Calculated properties

r2SCAN run on CuTi4O2 (130) (Cmcm, #63) finished: surface energy = 1.68 J/m²
HSE06 run on ilmenite-type ZnGeO3 (R-3, #148) finished: calculated band gap = 4.42 eV
HSE06 run on Bi2Se2S (Pnma, #62) finished: calculated least direct gap = 1.54 eV, calculated band gap with spin-orbit coupling = 1.01 eV
r2SCAN run on Sc5AsSe4 (100) (Immm, #71) (remark: on (100), next to Sc) finished: barrier to splitting adsorbed H2 in r2SCAN = 0.02 eV, transition-state energy for splitting H2 in r2SCAN = -0.26 eV, energy of H2's fragments side by side in r2SCAN = -2.02 eV
r2SCAN run on ErZn12 (I4/mmm), (001) surface finished: surface energy = 1.21 J/m²
r2SCAN run on CdCu2O4 (I41/a, #88) finished: formation energy = -0.87 eV per atom
r2SCAN+rVV10 run on PdBi7Sb24S48 (P1, #1) finished: calculated band gap = 0.60 eV
r2SCAN run on PdTiSi (001) (Pnma, #62) finished: work function = 4.24 eV
r2SCAN run on La3AsN2 (130) (Pmmn, #59) (remark: perhaps lowered by a distortion) finished: surface energy = 0.79 J/m²
r2SCAN run on Mo2C (P-31m, #162), dilute Au impurity finished: heat of solution of Au = 2.57 eV, heat of solution of Au at saturation = 2.57 eV, change of volume by one atom of Au = 3.5 Å³
an optimally tuned hybrid with spin-orbit coupling run on Bi2Mg4O9 (P-3c1) finished: calculated band gap = 3.51 eV
r2SCAN+rVV10 run on YIrCu (Pnma) finished: shear modulus = 40 GPa, Young's modulus = 109 GPa
HSE06 run on Al2Ca3O6 (R-3m, #166) finished: calculated least direct gap = 4.76 eV
r2SCAN run on Mn3Ru13 (Amm2) finished: shear modulus = 153 GPa, Young's modulus = 382 GPa
HSE06 run on As2O5 (P212121) finished: calculated band gap = 3.76 eV
r2SCAN run on MnP-type RhSb finished: density = 10.01 g/cm³, energy above competing phases = -54 meV/atom, cohesive energy = 4.52 eV/atom, states at Fermi level = 0.37 per eV per atom [experimental value: density = 10.27 g/cm³ (MnP type, bracketed value, consistent with X-ray cell)]
HSE06 run on NdPO4 (P6222, #180) (remark: 4f levels left out) finished: calculated band gap = 7.03 eV
r2SCAN run on BeGeP2 (I-42d) finished: calculated least direct gap = 1.54 eV
r2SCAN+rVV10 run on K2Se2O7 (C2/c, #15) finished: density = 3.30 g/cm³, energy above competing phases = -29 meV/atom, cohesive energy = 3.73 eV/atom
r2SCAN run on Zn2MgS3 (Cmc21, #36) finished: formation energy = -1.20 eV per atom
HSE06 run on Sm2BaTe4 (Pnma, #62) (remark: 4f levels left out) finished: calculated least direct gap = 1.34 eV, calculated band gap with spin-orbit coupling = 1.13 eV
r2SCAN run on Al8Co2Fe (Immm, #71) finished: density = 4.33 g/cm³, energy above competing phases = 61 meV/atom, cohesive energy = 4.18 eV/atom, states at Fermi level = 0.19 per eV per atom
r2SCAN run on InFe3 (Pm-3m, #221) finished: largest atomic moment = 2.77 μB, magnetisation = 1.62 T, size of the spin polarisation at Fermi level = 37 %, lead of parallel spins over the best other order = 129 meV per magnetic atom
r2SCAN run on wolframite-type ScNbO4 (P2/c), gap: G0W0, wavelength: 589, thickness: 500 finished: calculated Kane energy of the transition across the least direct gap = 0.00 eV
the study of a defect (r2SCAN, against HSE06's band edges) run on anatase TiO2, point defect Li_i finished: defect's formation energy in mid-gap, under the growth that favours it = -1.64 eV, interstitial's formation energy in mid-gap, from its element = -3.40 eV
the study of doping limits (r2SCAN, against HSE06's band edges) run on sodalite-type Al6Ca4O13 finished: n-type doping limit below the conduction-band bottom = -0.87 eV
HSE06 run on In2CuPS2 (Cm, #8) finished: volume = 23.0 Å³ per atom
r2SCAN run on In3CuSe5 (P1, #1), temperature: 300, carriers: electrons, doping: 19 finished: ratio of the best axis's peak power factor with electrons at 300 K by AMSET to the worst axis's at that doping = 1.2, peak figure of merit with electrons at 300 K for an assumed lattice = 0.17, electrons' deformation potential = 2.5 eV, electronic permittivity, as AMSET was given it = 8.6
r2SCAN run on L12 Ir3V finished: net magnetic moment = 0.00 μB per atom
an optimally tuned hybrid with spin-orbit coupling run on Ruddlesden–Popper Zr2Ba3O7 finished: calculated band gap = 5.34 eV
the study of a defect (r2SCAN+rVV10, against HSE06's band edges) run on CdHg2MgS4 (I-42m, #121), point defect Cu_i finished: defect's formation energy in mid-gap, under the growth that favours it = 0.38 eV, interstitial's formation energy in mid-gap, from its element = 0.26 eV
r2SCAN run on In3Cu (001) (P21/m, #11) finished: work function = 4.11 eV